Co2FeSi (P4_2/mmc, tetragonal) by PBEsol -> magnetic moment per atom 1.20 μB/atom [expt.: Co2FeSi (L2_1, Fm-3m): saturation moment per atom 1.5 μB (5 K, bulk, prepared at 1000 C)]
C10H6N2O4 (P-1, triclinic), at 1.5 GPa by PET-OMat-S+D3(BJ) (machine-learned potential) -> minimum optical phonon frequency ω_min at the Γ point (imaginary modes negative) 59.50 1/cm
Cu2CdSiS4 (Pmn21), at 5 GPa by HSE06 -> theoretical direct gap E_g,dir 2.588 eV, median of the optical transition energies 7.213 eV [expt.: Cu2CdSiS4 (orthorhombic, Pmn21) at ambient pressure: band gap 2.45 eV]
Ca2Sc3Se6 (C2/m, monoclinic), constrained to the Ca2Sc3S6 lattice by r²SCAN -> density of states within about 0.4 eV of the Fermi energy 0.267 states/eV per atom, G_Hill 50.49 GPa, Hill-averaged Young's modulus 128.0 GPa, Poisson's ratio from the Hill-averaged bulk and shear moduli 0.267, longitudinal sound velocity v_l (polycrystalline) 5.727 km s⁻¹, aggregate shear-wave velocity V_S 3.227 km s⁻¹